Calculated properties

Task: estimate the B3LYP-D4/C-PCM result for the first transition state in the aqueous cleavage of the Si-O bond of Si(OSiH3)2(OH)-OSiH3 (a cluster model of SiO2) by water (helped by H2PO4⁻) (3 further explicit waters, etchant at 1 mol/L, associative path; at this point: Si-O forms).
Answer: Si-O distance (bond to the leaving group) 1.651 Å, magnitude of the imaginary frequency 98 cm-1, Si-O distance (forming bond) 2.285 Å and angle between the forming bond and the bond to the leaving group 79 degrees

Task: estimate the B3LYP-D4/C-PCM result for the sixth transition state in the aqueous cleavage of the Si-O bond of SiF3-OSi(NH2)3 (a cluster model of silicon oxynitride) by water (helped by H3PO4) (3 further explicit waters, etchant at 1 mol/L, associative path; at this point: Si-O breaks).
Answer: Si-O distance (bond to the leaving group) 2.352 Å and magnitude of the imaginary frequency 59 cm-1

Task: estimate the B3LYP-D4/C-PCM result for the fourth intermediate in the aqueous cleavage of the Si-O bond of SiF3-OGe(OH)3 (a cluster model of SiGe's oxide) by HF (3 further explicit waters, etchant at 1 mol/L, associative path; at this point: adduct).
Answer: Si-O distance (bond to the leaving group) 2.058 Å

Q: What does B3LYP-D4/C-PCM give for the third transition state of the Si-O bond rupture mechanism in the wet etching of SiO2 by aqueous OH⁻ (cluster model Si(OH)3-OSi(OH)3) (6 further explicit waters, etchant at 1 mol/L, associative path; at this point: Si-O breaks)?
A: The Si-O distance (bond to the leaving group) is 2.278 Å and the magnitude of the imaginary frequency is 182 cm-1.

Q: What does B3LYP-D4/C-PCM give for the second intermediate in the aqueous cleavage of the Si-O bond of Si(OH)3-OSn(OH)3 (a cluster model of a silicate of Sn) by water (helped by H3PO4) (3 further explicit waters, etchant at 1 mol/L, associative path; at this point: adduct)?
A: The Si-O distance (bond to the leaving group) is 1.680 Å.

Q: What does B3LYP-D4/C-PCM give for the first intermediate in the aqueous cleavage of the Si-O bond of SiF3-OAs(OH)2 (a cluster model of arsenic-doped oxide) by water (3 further explicit waters, in pure water, associative path; at this point: adduct)?
A: The Si-O distance (bond to the leaving group) is 1.633 Å.

Q: What does B3LYP-D4/C-PCM give for the first transition state in the aqueous cleavage of the Si-O bond of Si(OH)F2-OH by OH⁻ (3 further explicit waters, etchant at 1 mol/L, associative path; at this point: Si-O forms and H transfer)?
A: The Si-O distance (bond to the leaving group) is 1.620 Å, the magnitude of the imaginary frequency is 113 cm-1, the Si-O distance (forming bond) is 2.293 Å and the angle between the forming bond and the bond to the leaving group is 87 degrees.

Task: estimate the B3LYP-D4/C-PCM result for the first transition state for NH3-assisted hydrolysis of the Si–O bond in Si(OSiH3)2(OH)-OSiH3 (SiO2 cluster model) in aqueous solution (3 further explicit waters, etchant at 1 mol/L, associative path; at this point: Si-O forms and H transfer).
Answer: Si-O distance (bond to the leaving group) 1.665 Å, magnitude of the imaginary frequency 502 cm-1, Si-O distance (forming bond) 1.924 Å and angle between the forming bond and the bond to the leaving group 86 degrees